DFT results

crystal; symmetry; theory; remark; energy of mixing from Y3LuB4 and Y3LuGa4 in the Cm structure [meV/atom]
yttrium lutetium gallium boride (Y3LuGaB3); #8; SG4; doubtful: the cell and its end members may not have kept one structure; 175.5